With revTPSS, we obtain for Cr4AlSnC2 [P-6m2, no. 187] (-2.4% biaxial strain in the (0001) plane) a calculated E_gap of 0.00 eV.